First-principles data

| Formula | Symmetry | Case | Method | Remark | Result |
|---|---|---|---|---|---|
| RuTlOCl4 | C2/m | sheet, 2-layer slab | rVV10 | doubtful | cleavage energy Ecl 0.40 J m-2 |
| MgFe2O4 | P2/m | Ti substituting for Fe, 1 in 8 | HSE06 | doubtful: it includes the strain energy of another functional's geometry | substitution energy E_sub -3.86 eV |
| Ti2Rh | I4/mmm | - | r2SCAN | - | mean density of states in a window of roughly ±0.4 eV centred on EF 0.559 states/eV per atom |
| BaCaZnS3 | Cmcm | substitutional Cd impurity at the Zn site, 1 out of 6 | AM05 | doubtful: it includes the strain energy of another functional's geometry | substitution energy E_sub 0.38 eV |
| silicon monotelluride | P-3m1 | sheet, 1-layer-thick film | r2SCAN+rVV10 | - | formation enthalpy 0.11 eV per atom |
| Al4NAs3 | C2 | neutral As vacancy (site 2 of 2), 48-atom cell | PBEsol | - | average nearest-neighbor outward relaxation at the defect site -0.475 Å; maximum host-atom displacement 1.298 Å |
| Sc9Hf6As2N10 | Cm | near pair | r2SCAN | - | a 10.92 Å; unit cell dimension b 10.04 Å; c 8.045 Å; minimum distance between the two arsenic atoms 3.112 Å |
| ordered AlP0.6As0.4 | C2 | (100)-oriented surface, 13.2 Å thin film | LDA | - | conduction band minimum below the vacuum level 4.90 eV |
| Nb2AlC MAX phase | P63/mmc | substitutional Pt impurity at the Nb site, 1 out of 16 | HSE06 | - | substitution energy E_sub 2.13 eV |
| Mg2GaAl2 | P2/m | - | r2SCAN | - | mean density of states in a window of roughly ±0.2 eV centred on EF 0.362 states/eV per atom |
| TaPtS2Se2 | Cm | sheet, 4 layers | rev-vdW-DF2 | - | mean density of states in a window of roughly ±0.2 eV centred on EF 0.582 states/eV per atom |
| Mg4La2PtCu | Amm2 | (010) surface, 8.7 Å film | mBEEF | doubtful | mean density of states in a window of roughly ±0.2 eV centred on EF 0.664 states/eV per atom |
| KH2CoPO5 | Pmn21 | substitutional Ge impurity at the P site, 1 out of 4 | r2SCAN | - | total spin moment per cell 13 μ_B; largest atomic spin magnetic moment 2.774 μ_B |
| SC16 gallium arsenide | - | substitutional C impurity at the As site, doped with 12.5% carbon | revTPSS | - | calculated electronic gap between occupied and empty levels 0.000 eV |
| Nb4Ir5Zn | P4/mmm | (110) surface, 8.1 Å film | HSE06 | - | mean density of states in a window of roughly ±0.2 eV centred on EF 0.688 states/eV per atom |
| Sr2Ag4SbAs3 | P-4m2 | neutral Sr-site vacancy, supercell size: 30 atoms, reference: pure elements | WC | doubtful: it includes the strain energy of another functional's geometry | ΔEf 4.30 eV |